{"compound": "Ag2BiSbSe4", "space_group": "Imma", "system": "(110) surface, 8.6 Å film", "method": "HSE12s", "computed band gap [eV]": 0.7}
{"compound": "Hf4Cu4Ge2Si2BiSb3", "space_group": "Fmm2", "method": "PBEsol", "computed band gap [eV]": 0.0}
{"compound": "Be2CdSe3", "space_group": "Cc", "method": "HSE06", "computed band gap [eV]": 3.4}
{"compound": "CsBH4", "space_group": "F-43m", "system": "(001) surface, 3.6 Å film", "method": "HISS", "computed band gap [eV]": 6.8}
{"compound": "Y2ZnAl", "space_group": "Fm-3m", "system": "(110) surface, 7.5 Å film", "method": "HISS", "computed band gap [eV]": 0.0}
{"compound": "PdNb2Se6", "space_group": "C2/m", "method": "optB88-vdW", "computed band gap [eV]": 0.0}
{"compound": "BaSrAgBi", "space_group": "F-43m", "system": "(110) surface, 11.5 Å film", "method": "r2SCAN", "computed band gap [eV]": 0.2}
{"compound": "SrCuMnTe3", "space_group": "P2_1/m", "method": "HSE06", "computed band gap [eV]": 0.0}
{"compound": "Ag2GaBS4", "space_group": "I-4", "method": "HISS", "computed band gap [eV]": 3.4}
{"compound": "CaZnSn(001) surface", "space_group": "Pnma", "system": "4.0 Å thick film", "method": "HSE06", "computed band gap [eV]": 0.8}
{"compound": "Sn3SeTe2(11-20) surface", "space_group": "P-3m1", "system": "8.7 Å thick film", "method": "MGGAC", "computed band gap [eV]": 1.0}
{"compound": "In2Ga2PSb3", "space_group": "P3m1", "system": "(11-20) surface, 8.7 Å film", "method": "HSE06", "computed band gap [eV]": 1.5}
{"compound": "La2Sc2Sb2P", "space_group": "I4/mmm", "method": "HSE06", "computed band gap [eV]": 0.0}
{"compound": "TaCoCuAl(110) surface", "space_group": "F-43m", "system": "4.2 Å thick film", "method": "PBEsol", "computed band gap [eV]": 0.0}
{"compound": "Zr2GaN(11-20) surface", "space_group": "R3m", "system": "6.4 Å thick film", "method": "HISS", "computed band gap [eV]": 0.0}
{"compound": "NaCl-type gallium telluride(001) surface", "system": "14.5 Å thick film", "method": "r2SCAN", "computed band gap [eV]": 0.0, "measured": "bulk GaTe (phase not stated): band gap 1.65 eV (direct)"}